When the reaction Ta-O + H2O → Ta-OH + H-O of one molecule with one Ta-O bond in amorphous-phase Ta<sub>2</sub>O<sub>5</sub> (one 1.81 Å bond taken as typical, in a 141° Ta–O–Ta linkage with 5 O on the attacked Ta and 2 Ta on the leaving-group O, on reaching the transition state) is calculated with r²SCAN+rVV10 (remark: a learned potential made the glass; the attacked bond doesn't fully break), the Bader effective charge of the Ta being attacked is 2.96 e, the leaving O Bader charge is -1.23 e, the Bader charge of the oxygen from the molecule is -1.28 e and the partial charge (Bader) on the transferred H is 0.62 e.
We ran r²SCAN+rVV10 on the reaction Ta-N + HF → Ta-F + H-N of one molecule with one Ta-N bond in amorphous Ta3N5 (at one 2.07 Å bond picked as typical, with the attacked Ta bonded to 5 N, and the leaving N to 3 Ta at angles of 103° and 121° to the bond, in the product) (remark: a learned potential made the glass; other bonds change too; the molecule splits at another bond first; the attacked bond doesn't fully break) and found that its Bader effective charge of the Ta being attacked is 2.54 e, its leaving N Bader charge is -1.56 e, its Bader charge of the fluorine from the molecule is -0.80 e and its partial charge (Bader) on the transferred H is 0.48 e.